Calculated properties

DFT (r2SCAN) gives a neutral Va(O) center in Ba2BiO11V3 (space group P21/c) (O-rich growth conditions) a formation energy of 4.0 eV.

hybrid DFT (HSE06) gives KP3Si2 (space group C2/c) a calculated energy band gap of 1.7 eV.

DFT (r2SCAN) predicts that Sc2Zr2GeS8 (space group C2/m) has a G of 32 GPa and an elastic modulus of 76 GPa.

DFT (r2SCAN) gives the (11-20) surface of LiBaSnTaO6 (space group R3) a surface energy γ of 1.2 J/m^2.

DFT (r2SCAN) gives GaNi5Te2 (space group I4/mmm) a magnetic moment per atom of 0.0 Bohr magnetons per atom.

r2SCAN+rVV10 predicts that As5Se4Ta18 (space group P4/nmm) has an atomic volume of 18 A^3/atom.

r2SCAN+rVV10 gives the (310) surface of AlNb2V (space group Fm-3m) a surface energy γ of 2.4 J/m^2.

DFT (r2SCAN) predicts that Ba3LaB24 (space group Im-3m) has a magnetic moment per atom of 0.0 Bohr magnetons per atom.